Simulation summary

With ωB97X-D3(BJ), we obtain for gaseous Co(vtms)(CO)2(NO) (name: dicarbonyl(nitrosyl)(vinyltrimethylsilane)cobalt) a net atomic charge of cobalt in the Hirshfeld scheme of 0.04 e, a Hirshfeld charge on the vinyltrimethylsilane ligand of 0.05 e, a Hirshfeld charge on each CO ligand of 0.02 e and a Hirshfeld population charge on the nitrosyl ligand of -0.13 e.